Relaxed structures from a DFT study of these cases:
- the reaction Al(tfac)2* + F* + Htfac(g) → Al(tfac)3* + HF(g) (tfac = trifluoroacetylacetonate) at the added Al atom (originally bonded to 5 F) on α-AlF3(01-12) with one added AlF3 unit
- the reaction Al(tfac)3* → Al(tfac)3(g) (tfac = trifluoroacetylacetonate) at the added Al atom (originally bonded to 5 F) on α-AlF3(01-12) with one added AlF3 unit
- the reaction Al* + 3 F* → AlF3(g) at the added Al atom (originally bonded to 5 F) on α-AlF3(01-12) with one added AlF3 unit
- the reaction Al* + 3 F* + 3 Htfac(g) → Al(tfac)3(g) + 3 HF(g) (tfac = trifluoroacetylacetonate) at the added Al atom (originally bonded to 5 F) on α-AlF3(01-12) with one added AlF3 unit
- the etch reaction AlF3(s) + 3 Htfac(g) → Al(tfac)3(g) + 3 HF(g) (tfac = trifluoroacetylacetonate) of bulk AlF3 (R-3c)
- the added Al atom (originally bonded to 5 F) carrying 2 tfac (the surface has 2 F fewer; tfac = trifluoroacetylacetonate) on α-AlF3(01-12) with one added AlF3 unit
- the added Al atom (originally bonded to 5 F) carrying 3 tfac (the surface has 3 F fewer; tfac = trifluoroacetylacetonate) on α-AlF3(01-12) with one added AlF3 unit

They can include metastable forms and reference structures, such as a clean host or a free molecule. Learned potentials proposed many of the starting structures, and made any amorphous part.

A slab (Al49C15F153H12O6), relaxed in r2SCAN+rVV10 with the first 56 atoms held:
235
Lattice="13.872 0 0 0.5614 13.8607 0 0 0 32.5" pbc="T T F"
F 6.68 0.451 6
F 13.616 0.451 6.001
F 3.353 3.916 6
F 10.285 3.914 6.001
F 6.958 7.379 6.001
F 13.898 7.383 6
F 3.633 10.847 6
F 10.57 10.849 6.001
F 1.965 0.369 7.363
F 8.901 0.369 7.363
F 3.991 1.794 7.396
F 10.927 1.794 7.397
F 5.574 3.834 7.363
F 12.509 3.834 7.362
F 0.663 5.26 7.395
F 7.6 5.259 7.396
F 2.246 7.3 7.363
F 9.181 7.299 7.362
F 4.272 8.725 7.396
F 11.207 8.725 7.395
F 5.854 10.765 7.363
F 12.791 10.765 7.363
F 0.944 12.19 7.396
F 7.88 12.19 7.396
Al 0.153 0.141 7.579
Al 7.089 0.141 7.579
Al 3.762 3.606 7.579
Al 10.697 3.606 7.58
Al 0.434 7.072 7.579
Al 7.37 7.071 7.579
Al 4.042 10.536 7.579
Al 10.978 10.537 7.579
Al 3.605 0.18 7.966
Al 10.541 0.18 7.967
Al 0.277 3.646 7.966
Al 7.214 3.645 7.967
Al 3.886 7.111 7.966
Al 10.822 7.111 7.965
Al 0.559 10.576 7.966
Al 7.494 10.576 7.966
F 6.93 1.913 8.076
F 13.866 1.913 8.076
F 2.002 3.298 8.083
F 8.938 3.297 8.086
F 3.603 5.378 8.076
F 10.539 5.378 8.075
F 5.611 6.763 8.085
F 12.546 6.763 8.082
F 7.211 8.843 8.075
F 14.147 8.843 8.077
F 2.283 10.227 8.084
F 9.219 10.228 8.083
F 3.883 12.308 8.076
F 10.819 12.308 8.077
F 5.891 13.693 8.084
F 12.827 13.693 8.084
F 11.076 3.34 9.419
F 0.801 6.807 9.429
F 7.754 6.802 9.418
F 4.415 10.264 9.431
F 11.355 10.271 9.42
F 8.046 13.732 9.417
F 4.121 3.358 9.468
F 1.07 13.752 9.455
F 3.279 0.618 9.598
F 10.243 0.609 9.62
F 6.907 4.071 9.617
F 13.85 4.066 9.613
F 3.566 7.52 9.613
F 10.501 7.544 9.61
F 7.179 11.005 9.612
F 14.118 10.996 9.615
F 5.472 0.6 10.823
F 12.396 0.607 10.942
F 0.667 2.01 10.915
F 7.625 2.019 10.882
F 9.069 4.075 10.879
F 4.278 5.467 10.931
F 11.203 5.49 10.874
F 5.737 7.523 10.855
F 12.664 7.535 10.887
F 0.939 8.941 10.881
F 7.885 8.949 10.877
F 2.413 10.987 10.895
F 9.343 11 10.869
F 4.564 12.395 10.855
F 11.491 12.419 10.884
F 2.14 4.063 10.954
Al 7.213 0.282 11.127
Al 10.817 3.747 11.129
Al 7.482 7.21 11.127
Al 11.096 10.68 11.131
Al 0.28 0.272 11.216
Al 3.891 3.732 11.24
Al 0.548 7.206 11.156
Al 4.161 10.664 11.164
Al 3.752 0.269 11.292
Al 0.414 3.743 11.335
Al 4.019 7.2 11.337
Al 10.951 7.221 11.339
Al 0.695 10.671 11.346
Al 7.63 10.681 11.343
Al 10.681 0.287 11.361
Al 7.357 3.748 11.351
F 3.505 2.013 11.624
F 10.42 2.054 11.62
F 5.627 3.398 11.626
F 12.526 3.428 11.599
F 7.105 5.513 11.619
F 14.02 5.505 11.602
F 2.267 6.88 11.61
F 9.197 6.895 11.608
F 3.775 8.959 11.607
F 10.698 8.983 11.613
F 5.887 10.345 11.612
F 12.805 10.35 11.608
F 7.384 12.446 11.614
F 14.311 12.422 11.622
F 2.576 13.787 11.595
F 9.486 13.821 11.614
F 6.9 0.757 12.872
F 10.527 4.223 12.872
F 7.169 7.682 12.868
F 14.109 7.654 12.893
F 3.885 11.099 12.913
F 10.772 11.153 12.867
F 13.882 0.689 12.965
F 0.753 3.47 13.048
F 3.664 4.134 13.002
F 4.449 6.938 13.041
F 4.813 13.817 12.969
F 11.03 0.01 13.089
F 7.772 3.49 13.076
F 11.313 6.949 13.063
F 1.081 10.368 13.053
F 8.029 10.408 13.066
F 2.182 0.704 14.183
F 4.327 2.107 14.318
F 0.92 5.594 14.339
F 2.391 7.613 14.314
F 1.236 12.496 14.331
F 11.209 2.159 14.418
F 5.784 4.158 14.448
F 9.319 7.607 14.424
F 4.555 9.064 14.351
F 11.472 9.092 14.426
F 6.023 11.057 14.413
F 12.928 11.058 14.39
F 8.139 12.56 14.401
Al 7.302 0.434 14.519
F 9.05 0.643 14.487
Al 10.91 3.888 14.514
F 12.655 4.138 14.524
F 7.894 5.637 14.458
Al 7.575 7.37 14.511
Al 11.193 10.832 14.505
Al 0.663 7.347 14.567
Al 4.281 10.798 14.611
Al 0.468 0.384 14.7
Al 3.888 0.412 14.684
Al 4.051 3.835 14.787
Al 0.57 3.862 14.82
Al 4.134 7.343 14.819
Al 10.85 0.402 14.922
Al 7.503 3.874 14.906
Al 11.08 7.342 14.885
Al 0.827 10.814 14.86
Al 7.769 10.812 14.894
F 12.86 7.009 15.04
F 4.11 12.525 14.998
F 5.659 0.115 15.116
F 12.616 0.082 15.087
F 0.212 2.131 15.095
F 7.17 2.075 15.138
F 2.302 3.538 15.051
F 9.297 3.547 15.099
F 10.752 5.537 15.123
F 3.796 5.586 15.078
F 5.954 7.037 15.104
F 0.482 9.027 15.088
F 7.447 9.01 15.14
F 2.617 10.49 15.111
F 9.567 10.499 15.085
F 11.065 12.459 15.16
F 3.44 0.872 16.316
F 1.067 0.113 16.368
F 3.819 7.749 16.418
F 10.584 0.823 16.52
F 7.302 4.252 16.53
O 0.326 4.385 16.541
F 1.153 6.994 16.522
F 10.817 7.725 16.492
F 0.516 11.194 16.472
F 7.531 11.237 16.491
O 4.321 3.371 16.578
F 4.774 10.351 16.605
H 5.592 5.655 17.121
C 0.757 4.909 17.615
O 3.722 12.634 17.578
Al 2.323 0.423 17.681
C 4.672 3.835 17.699
H 3.939 5.825 17.664
C 0.582 6.43 17.693
F 13.194 6.805 17.716
O 1.59 2.154 17.887
C 4.878 5.302 17.861
C 4.497 10.5 17.994
C 3.423 11.56 18.174
F 4.174 9.311 18.448
F 5.638 10.882 18.529
C 1.231 4.298 18.741
F 1.234 7.011 18.685
O 3.684 0.926 18.835
C 1.446 2.895 18.889
C 4.908 3.033 18.856
H 5.23 5.562 18.855
C 2.311 11.315 18.942
H 13.238 12.001 18.921
O 1.643 13.573 18.878
C 1.395 12.361 19.177
C 4.525 1.77 19.264
H 2.103 10.32 19.3
H 5.52 3.541 19.587
H 1.386 4.912 19.616
C 13.934 12.074 19.765
C 1.453 2.378 20.292
H 13.91 11.131 20.306
F 5.677 0.047 20.392
H 1.878 1.386 20.379
H 13.601 12.899 20.393
C 5.147 1.259 20.581
H 0.409 2.337 20.622
H 1.969 3.074 20.952
F 6.102 2.049 21.088
F 4.188 1.138 21.526

A slab (Al49C15F153H12O6), relaxed in r2SCAN+rVV10 with the first 56 atoms held:
235
Lattice="13.872 0 0 0.5614 13.8607 0 0 0 32.5" pbc="T T F"
F 6.68 0.451 6
F 13.616 0.451 6.001
F 3.353 3.916 6
F 10.285 3.914 6.001
F 6.958 7.379 6.001
F 13.898 7.383 6
F 3.633 10.847 6
F 10.57 10.849 6.001
F 1.965 0.369 7.363
F 8.901 0.369 7.363
F 3.991 1.794 7.396
F 10.927 1.794 7.397
F 5.574 3.834 7.363
F 12.509 3.834 7.362
F 0.663 5.26 7.395
F 7.6 5.259 7.396
F 2.246 7.3 7.363
F 9.181 7.299 7.362
F 4.272 8.725 7.396
F 11.207 8.725 7.395
F 5.854 10.765 7.363
F 12.791 10.765 7.363
F 0.944 12.19 7.396
F 7.88 12.19 7.396
Al 0.153 0.141 7.579
Al 7.089 0.141 7.579
Al 3.762 3.606 7.579
Al 10.697 3.606 7.58
Al 0.434 7.072 7.579
Al 7.37 7.071 7.579
Al 4.042 10.536 7.579
Al 10.978 10.537 7.579
Al 3.605 0.18 7.966
Al 10.541 0.18 7.967
Al 0.277 3.646 7.966
Al 7.214 3.645 7.967
Al 3.886 7.111 7.966
Al 10.822 7.111 7.965
Al 0.559 10.576 7.966
Al 7.494 10.576 7.966
F 6.93 1.913 8.076
F 13.866 1.913 8.076
F 2.002 3.298 8.083
F 8.938 3.297 8.086
F 3.603 5.378 8.076
F 10.539 5.378 8.075
F 5.611 6.763 8.085
F 12.546 6.763 8.082
F 7.211 8.843 8.075
F 14.147 8.843 8.077
F 2.283 10.227 8.084
F 9.219 10.228 8.083
F 3.883 12.308 8.076
F 10.819 12.308 8.077
F 5.891 13.693 8.084
F 12.827 13.693 8.084
F 11.077 3.341 9.418
F 0.8 6.808 9.431
F 7.754 6.8 9.418
F 11.355 10.27 9.419
F 1.074 13.75 9.447
F 8.049 13.731 9.412
F 4.122 3.357 9.465
F 4.399 10.272 9.453
F 3.267 0.625 9.591
F 10.236 0.615 9.616
F 6.905 4.072 9.617
F 13.845 4.072 9.61
F 3.566 7.513 9.616
F 10.503 7.543 9.611
F 7.189 11.004 9.614
F 14.133 10.993 9.619
F 5.47 0.601 10.802
F 12.393 0.611 10.92
F 0.663 2.014 10.908
F 7.623 2.02 10.879
F 9.068 4.075 10.88
F 4.277 5.465 10.932
F 11.205 5.492 10.873
F 5.737 7.517 10.859
F 12.665 7.537 10.894
F 0.941 8.939 10.892
F 7.895 8.945 10.878
F 2.414 10.987 10.95
F 9.348 11.005 10.872
F 4.558 12.394 10.861
F 11.489 12.421 10.877
F 2.138 4.063 10.951
Al 7.21 0.28 11.119
Al 10.816 3.749 11.127
Al 7.482 7.209 11.126
Al 11.097 10.681 11.132
Al 0.275 0.271 11.199
Al 3.89 3.732 11.233
Al 0.549 7.208 11.159
Al 4.167 10.662 11.216
Al 3.748 0.267 11.271
Al 0.411 3.746 11.326
Al 7.356 3.747 11.349
Al 4.019 7.199 11.344
Al 10.95 7.223 11.341
Al 7.636 10.678 11.348
Al 10.679 0.289 11.35
Al 0.693 10.671 11.359
F 3.506 2.013 11.618
F 10.42 2.057 11.617
F 5.625 3.399 11.629
F 12.525 3.43 11.6
F 7.107 5.51 11.62
F 14.019 5.507 11.604
F 2.265 6.875 11.616
F 9.198 6.891 11.611
F 3.776 8.948 11.621
F 10.696 8.983 11.614
F 5.903 10.331 11.608
F 12.801 10.349 11.599
F 7.385 12.447 11.613
F 14.304 12.427 11.618
F 2.571 13.796 11.59
F 9.484 13.824 11.61
F 13.869 0.694 12.943
F 6.89 0.76 12.86
F 10.529 4.232 12.87
F 14.109 7.644 12.907
F 7.16 7.676 12.868
F 10.798 11.153 12.874
F 4.822 13.822 12.937
F 0.747 3.485 13.043
F 3.66 4.137 13
F 3.939 11.076 12.965
F 11.04 0.013 13.072
F 7.768 3.49 13.079
F 4.436 6.919 13.053
F 11.317 6.947 13.067
F 1.017 10.36 13.072
F 8.062 10.408 13.064
F 2.173 0.721 14.181
F 4.323 2.107 14.314
F 1.221 12.5 14.335
F 9.053 0.678 14.429
F 11.218 2.171 14.386
F 0.906 5.588 14.387
F 2.379 7.592 14.36
F 9.313 7.605 14.413
F 4.579 9.037 14.355
F 11.469 9.089 14.424
F 6.066 11.101 14.353
F 8.174 12.572 14.423
Al 7.311 0.437 14.501
Al 10.905 3.893 14.512
F 5.78 4.152 14.46
F 7.89 5.633 14.468
Al 7.571 7.371 14.507
Al 11.19 10.836 14.523
F 12.925 11.052 14.494
Al 3.896 0.396 14.625
F 12.653 4.153 14.564
Al 0.648 7.349 14.579
Al 0.445 0.38 14.662
Al 4.33 10.788 14.742
Al 4.045 3.839 14.774
Al 0.564 3.852 14.811
Al 4.133 7.354 14.833
Al 10.837 0.414 14.896
Al 7.505 3.869 14.908
Al 11.071 7.348 14.885
Al 0.849 10.803 14.894
Al 7.761 10.821 14.894
F 2.298 3.522 15.042
F 2.601 10.45 15.034
F 4.081 12.562 14.984
F 5.663 0.112 15.082
F 12.599 0.089 15.073
F 0.193 2.128 15.057
F 7.168 2.07 15.14
F 9.297 3.542 15.101
F 10.739 5.54 15.121
F 3.797 5.584 15.097
F 5.958 7.027 15.128
F 12.853 7.003 15.065
F 0.476 9.004 15.143
F 7.442 9.01 15.138
F 9.567 10.494 15.095
F 11.037 12.482 15.14
F 3.488 0.834 16.289
F 1.021 0.171 16.354
F 3.82 7.74 16.45
F 10.552 0.867 16.482
F 7.3 4.233 16.537
F 10.795 7.722 16.493
O 4.754 10.566 16.5
F 0.619 11.199 16.515
F 7.553 11.224 16.506
O 4.286 3.362 16.583
O 0.378 4.26 16.582
F 1.138 6.869 16.627
H 5.569 5.641 17.06
H 6.014 8.533 17.397
Al 2.322 0.515 17.547
C 4.559 10.065 17.632
C 4.686 3.817 17.69
C 0.684 4.771 17.692
H 3.974 5.81 17.756
C 0.546 6.305 17.764
F 13.155 6.683 17.77
O 3.153 12.647 17.782
C 4.925 5.278 17.856
O 1.319 1.964 18.017
C 5.607 9.163 18.183
C 3.435 10.399 18.445
C 2.807 11.612 18.446
H 6.417 9.809 18.539
O 3.573 0.981 18.782
C 4.928 2.997 18.837
H 5.369 5.512 18.82
F 1.177 6.853 18.791
C 1.006 4.125 18.867
C 1.197 2.731 19.018
H 5.237 8.562 19.011
F 0.919 12.888 19.07
C 4.472 1.761 19.234
H 3.137 9.686 19.201
C 1.687 11.85 19.459
H 5.588 3.464 19.555
F 0.909 10.793 19.651
H 1.078 4.726 19.762
F 6.063 13.805 20.326
H 1.413 1.107 20.41
C 1.248 2.18 20.403
C 5.057 1.186 20.538
F 2.214 12.199 20.658
H 0.308 2.409 20.912
F 6.063 1.903 21.049
H 2.041 2.67 20.972
F 4.093 1.116 21.482

A molecule (AlC15F9H12O6), relaxed in r2SCAN+rVV10:
43
AlC15F9H12O6
Al 0.074 0.036 0.211
O 0.258 -1.216 -1.189
C -0.692 -1.734 -1.847
C -0.214 -2.479 -3.096
F -1.218 -3.047 -3.78
F 0.412 -1.625 -3.923
F 0.656 -3.442 -2.768
C -2.041 -1.684 -1.551
C -2.503 -1.034 -0.39
C -3.955 -1.058 -0.043
O -1.743 -0.41 0.408
H -2.744 -2.183 -2.197
H -4.536 -1.684 -0.715
H -4.337 -0.035 -0.077
H -4.071 -1.405 0.985
O -0.43 1.331 -1.067
C 0.337 1.824 -1.946
C -0.419 2.596 -3.03
F 0.393 3.132 -3.953
F -1.274 1.777 -3.664
F -1.135 3.591 -2.487
C 1.714 1.732 -2.003
C 2.436 1.072 -0.99
C 3.93 1.05 -1.02
O 1.884 0.478 -0.017
H 2.245 2.208 -2.812
H 4.258 0.016 -1.151
H 4.341 1.664 -1.817
H 4.314 1.383 -0.055
O 0.558 -1.288 1.448
C 0.552 -1.183 2.708
C 0.909 -2.491 3.418
F 0.917 -2.372 4.755
F 2.123 -2.914 3.039
F 0.024 -3.447 3.099
C 0.268 -0.054 3.455
C -0.046 1.167 2.828
C -0.309 2.389 3.647
O -0.114 1.308 1.572
H 0.304 -0.108 4.531
H -0.29 2.188 4.715
H -1.277 2.805 3.363
H 0.442 3.144 3.405
